First-principles data

Q: What does r²SCAN+rVV10 give for the etch step (*O)Si(OH)3 + H2O(g) → *OH + Si(OH)4(g) (H2O breaking the last Si-O back bond; once the site has reacted with 2 H2O) on amorphous Si$_{2}$N$_{2}$O surface bearing 1.7 NH$_{2}$ groups, 3.4 OH groups and 3.4 NH groups per square nanometer (reaction site: Si, initial bonds to O: 1.62, 1.62, 1.63 and 1.63 Å, bond broken: 1.62 Å, cell area: 1.18 nm²) (remark: one patch of a glass that a learned potential made; one site of one small amorphous model; the surface is metastable, as it has a lower form)?
A: The change in zero-point energy from the adsorbed reactant to the transition state is -0.06 eV, the ZPE correction to E$_{TS}$ (referenced to the separated reactants) is 0.05 eV and the zero-point energy correction to the adsorption energy prior to reaction is 0.11 eV.

Task: estimate the r²SCAN+rVV10 result for the reaction Si-H* + Pt(acac)2 → Si-Pt(acac)* + Hacac (ligand exchange on a hydrogen-ended surface) on H-terminated Si(100)-(2×1) with one H per dimer atom (A$_{cell}$ = 1.18 nm²) (remark: crowded by its periodic images).
Answer: ZPE(TS) − ZPE(adsorbed reactants) -0.06 eV and ΔZPE‡ relative to the separated reactants -0.05 eV

Q: What does r²SCAN+rVV10 give for the etch step *GeF + *O + HF(g) + HF(g) → *GeF-F + *O-H + HF(g) (HF splitting its H-F bond over GeF and O, with a second HF as the proton's relay) on fluorinated rutile GeO2(110), with 5.6 terminal F and 5.6 bridging F per nm² (1.07 nm² cell) (remark: other bonds change too; sensitive to the slab's thickness)?
A: The change in zero-point energy from the adsorbed reactant to the transition state is -0.08 eV, the ZPE correction to E$_{TS}$ (referenced to the separated reactants) is 0.06 eV and the change in zero-point energy from isolated reactants to isolated products is 0.12 eV.

Q: What does r²SCAN+rVV10 give for the reaction O-ZnCl* + H2O → O-Zn(OH)* + HCl (co-reactant's ligand exchange; following O-H* + ZnCl2 → O-ZnCl* + HCl; the grafted Zn is bonded to one O and one OH of the surface) on α-cristobalite SiO$_{2}$(101) surface with 4.9 single silanol groups/nm² (A$_{cell}$ = 1.63 nm²)?
A: The ZPE(TS) − ZPE(adsorbed reactants) is -0.21 eV, the ΔZPE‡ relative to the separated reactants is -0.11 eV, the ZPE correction to the pre-reaction adsorption energy is 0.10 eV and the zero-point vibrational energy (ZPVE) correction to the energy of reaction, from separated reactants to separated products is -0.06 eV.

Q: What does r²SCAN+rVV10 give for the reaction Si-N-H* + AlCl3 → Si-N-AlCl2* + HCl (next cycle's ligand exchange; following N-H* + SiCl4 → N-SiCl3* + HCl and then N-SiCl3* + NH3 → N-SiCl2(NH2)* + HCl and then N-SiCl2(NH2)* + NH3 → N-SiCl(NH2)2* + HCl and then N-SiCl(NH2)2* + NH3 → N-Si(NH2)3* + HCl; the grafted Si is bonded to one NH of the surface) on β-Si3N4(0001) with 6.0 NH2 and 6.0 NH per nm² (1.50 nm² cell)?
A: The ZPE(TS) − ZPE(adsorbed reactants) is -0.08 eV, the ΔZPE‡ relative to the separated reactants is -0.01 eV, the ZPE correction to the pre-reaction adsorption energy is 0.07 eV and the zero-point vibrational energy (ZPVE) correction to the energy of reaction, from separated reactants to separated products is -0.13 eV.

Q: What does r²SCAN+rVV10 give for the reaction SbH2* → SbH* + H* (decomposition of an adsorbed fragment; the group's H moves to a surface Ge atom that is bonded to its site, and its Sb atom bonds to a surface Ge atom that is bonded to its site) at neighbouring atoms of two dimers in one row (Ge-SbH2 and Ge-H) on otherwise clean Ge(001)-2×1 (2.56 nm² cell)?
A: The ΔE$_{ZPE}$ of activation is 0.00 eV.

Task: estimate the r²SCAN+rVV10 result for the etch step *TaOCl + *Cl → TaOCl2(g) (the Ta is an adatom, and takes Cl from the terrace) on Ta(110) with 4.9 Cl/nm² on the terrace (1.23 nm² slab cell).
Answer: ZPE correction to E$_{a}$ -0.01 eV

Task: estimate the r²SCAN+rVV10 result for the reaction N-H* + AlCl3 → N-AlCl2* + HCl (first ligand exchange) on TiN(111), with a full layer of NH in the places of the next N (0.93 nm² cell).
Answer: difference in zero-point energy between the transition state and the adsorbed state -0.12 eV, zero-point correction to E$_{TS}$, with the separated reactants as the zero of energy -0.08 eV, ZPE correction to the adsorption energy of the unreacted adsorbed state 0.04 eV and zero-point correction to ΔE$_{rxn}$, from the separated reactants to the separated products -0.09 eV

Q: What does r²SCAN+rVV10 give for the reaction O-ZrCl3* + H2O → O-ZrCl2(OH)* + HCl (co-reactant's ligand exchange; following O-H* + ZrCl4 → O-ZrCl3* + HCl; the grafted Zr is bonded to two O and one OH of the surface) on monoclinic HfO$_{2}$($\bar{1}$11) hydroxylated to 2.3 terminal OH/nm² and 2.3 bridging OH/nm² (A$_{cell}$ = 1.31 nm²)?
A: The ZPE(TS) − ZPE(adsorbed reactants) is -0.15 eV, the ΔZPE‡ relative to the separated reactants is -0.04 eV, the ZPE correction to the pre-reaction adsorption energy is 0.11 eV and the zero-point vibrational energy (ZPVE) correction to the energy of reaction, from separated reactants to separated products is -0.09 eV.

Task: estimate the r²SCAN+rVV10 result for the etch step (*Si)2(*SiF)GeF + HF(g) → (*Si)2GeF2 + *SiHF (HF breaking the Ge-Si dimer bond) on Si$_{0.5}$Ge$_{0.5}$(100)-(2×1) with one F per dimer atom (initial bond lengths at one Ge site: Ge–F 1.74 Å, Ge–Si 2.40, 2.41, 2.46 Å, cell area 1.22 nm²) (remark: one random arrangement of the alloy).
Answer: ZPVE correction to the activation barrier from the adsorbed state -0.08 eV and ZPE correction to the adsorption energy before reaction 0.07 eV

Task: estimate the r²SCAN+rVV10 result for the reaction GaMe3 → GaMe2* + Me* (dissociative adsorption) on clean monoclinic ZrO$_{2}$($\bar{1}$11) (A$_{cell}$ = 1.33 nm²) (remark: the saddle may be that of another motion).
Answer: ZPE(TS) − ZPE(adsorbed reactants) -0.04 eV and ΔZPE‡ relative to the separated reactants -0.02 eV